1. intermetallic Pt₂Ni (0001) [P-3m1], 12.9 Å film: DFT-PBEsol mean distance to the closest neighbouring atom 2.575 Å, slab thickness between the outermost nuclei 10.56 Å, minimum interatomic distance 2.573 Å
2. WGeSi (110) [I4mm], 6.9 Å film: DFT-PBEsol mean distance to the closest neighbouring atom 2.544 Å, slab thickness between the outermost nuclei 5.008 Å, minimum interatomic distance 2.487 Å
3. Sn₂S₃Se [Pmn2₁], atomically thin sheet, 2 layers: PBE+D3(BJ) mean distance to the closest neighbouring atom 2.607 Å, separation of the outermost nuclei along the surface normal 9.027 Å, mean interlayer distance 5.910 Å
4. ZrTiSi2 [Pmc21], (010) surface, 15.5 Å film: DFT-PBE mean distance to the closest neighbouring atom 2.532 Å, slab thickness between the outermost nuclei 14.49 Å, minimum interatomic distance 2.388 Å